DFT results

We ran r²SCAN on an O atom (bonded to 2 In and 1 Zn at 1.91 to 2.10 Å) in amorphous InGaZnO4 of low density (4.75 g/cm³) (defect-free, quenched sample 7) (remark: such values missed their lab check; a learned potential made the glass) and found that its quadrupole coupling C_Q of ¹⁷O is 4.74 MHz and its field-gradient asymmetry η is 0.27. We ran r²SCAN+rVV10 on the etch step (*NH)SiF3 + HF(g) + H2O(g) → *NH2 + H2O(g) + SiF4(g) (HF breaking the last Si-N back bond, with H2O as the proton's relay) on (101) surface of α-cristobalite SiO2 with a single-silanol density of 4.9 nm⁻² (in-plane cell area of 1.63 nm²) and found that its calculated gap of the thin slab with its surface states (before the step) is 6.18 eV and its calculated gap of the thin slab with its surface states (after the step, with any gaseous product gone) is 6.04 eV.